Calculated properties

At the r²SCAN+rVV10 level, the etch step CH2F2(g) → CH2F (on 1 As) + F (on 1 Ga) (CH2F2 breaking its C-F bond) on clean GaAs(110) (in-plane cell area of 1.35 nm²) (remark: its k-points omit Γ, so the gap may be too wide) shows an E_HOMO (slab, before reaction, vs. vacuum) of -5.54 eV and a lowest unoccupied level of the slab relative to the vacuum level before reaction of -3.86 eV.
At the r²SCAN+rVV10 level, the etch step (*O)SnF3 + HF(g) → *OH + SnF4(g) (HF breaking the last Sn-O back bond; once the site has reacted with 2 HF; Sn in place of the reacting Si atom; the site also has a dative bond to *OH) on α-cristobalite SiO2(101) with 4.9 single silanols per nm² (1.63 nm² cell) shows an E_HOMO (slab, before reaction, vs. vacuum) of -8.69 eV, a lowest unoccupied level of the slab relative to the vacuum level before reaction of -3.07 eV, a highest occupied eigenvalue of the reacted slab, referenced to the vacuum level, with no gas-phase products present of -7.98 eV and an E_LUMO − E_vac of the slab (after the step, any gaseous product desorbed) of -1.48 eV.
At the r²SCAN+rVV10 level, the etch step (*Ge)2(*GeF)GeF + F2(g) → (*Ge)(*GeF)GeF2 + *GeF (F2 breaking the Ge-Ge back bond) on F-Ge(100) surface (2×1, 1 F on each dimer atom) (in-plane cell area of 1.28 nm²) (remark: its k-points omit Γ, so the gap may be too wide) shows an E_HOMO (slab, before reaction, vs. vacuum) of -7.30 eV, a lowest unoccupied level of the slab relative to the vacuum level before reaction of -5.94 eV, a highest occupied eigenvalue of the reacted slab, referenced to the vacuum level, with no gas-phase products present of -7.47 eV and an E_LUMO − E_vac of the slab (after the step, any gaseous product desorbed) of -6.07 eV.
At the r²SCAN+rVV10 level, the etch step HF(g) → F (on 1 Al) + H (on 1 O), with the surface's O-Al and O-Al parted (HF splitting its H-F bond, starting over Al and O) on amorphous Al2O3 with 7.2 F per nm² (1.11 nm² cell) (remark: one patch of a glass that a learned potential made; the surface is metastable, as it has a lower form) shows an E_HOMO (slab, before reaction, vs. vacuum) of -8.39 eV, a lowest unoccupied level of the slab relative to the vacuum level before reaction of -3.91 eV and a difference in outward supercell dipole between the transition state and the starting surface (TS minus surface) of -0.03 e Å.